Simulation summary

DFT (LDA) predicts that monoclinic Cd$_{4}$Zn$_{2}$TeS$_{5}$ (No. 5) has a ΔE$_{mix}$ vs. C2 Cd$_{2}$ZnTe$_{3}$ and C2 Cd$_{2}$ZnS$_{3}$ of 20.43 meV/atom.